r²SCAN predicts that Cu2ZnSiSe3S (No. 1) has a mean atomic volume of 20 Å^3/atom.

HSE predicts that TiGeO4 (No. 65) has a mean atomic volume of 10 Å^3/atom.

r²SCAN predicts that CaMg4Ag2 intermetallic (No. 139) has a mean atomic volume of 22 Å^3/atom.

r²SCAN+rVV10 predicts that PrCu2Si2 (I4/mmm) has a mean atomic volume of 16 Å^3/atom.

r²SCAN+U gives NiP2O6 (C2/c) a mean atomic volume of 12 Å^3/atom.

r²SCAN predicts that CdTeI (No. 12) has a mean atomic volume of 39 Å^3/atom.

r²SCAN gives scandium nickel arsenide (Sc2NiAs) (No. 38) a mean atomic volume of 18 Å^3/atom.

r²SCAN gives Co2Ge3O8 (No. 31) a mean atomic volume of 10 Å^3/atom.